DFT results

SrRuIrSn2 in P4/nmm by DFT-r2SCAN => heat of formation -0.4 eV/atom
Ba6Y3Cu9O20 in Pmmm by DFT-r2SCAN => density of electronic states at ε_F 0.27 per eV per atom
C14H12MnN2O6 in P21/c by r²SCAN+rVV10 => log-log slope of magnetic moment versus volume 0.00, hydrostatic bulk modulus 11.5 GPa
Sr8RuIr3O16 in I-4 by DFT-r2SCAN => heat of formation -2.2 eV/atom
Hg3Te3SO12 in P-1 by r²SCAN+rVV10 => Hg 5d orbital occupancy per atom 9.9, Hg 5d-band center vs. VBM (occupied states) -4.81 eV, Te 5s orbital occupancy per atom 1.4, Te 5s-band center vs. VBM (occupied states) -8.21 eV, Te 5p orbital occupancy per atom 1.9, Te 5p-band center vs. VBM (occupied states) -4.29 eV
In2TeSe in I41/amd by r²SCAN+rVV10 => ρλ figure of merit along the worst transport axis 15.0 ×10⁻¹⁶ Ω m²
BeInPO4 in Pna21 by DFT-r2SCAN => distance to the convex hull 0.0 meV per atom, cohesive energy 5.33 eV/atom, ρ 4.06 g/cm³
MnRh2O6 in P42/mnm by DFT-HSE06 => calculated band-gap energy 0.0 eV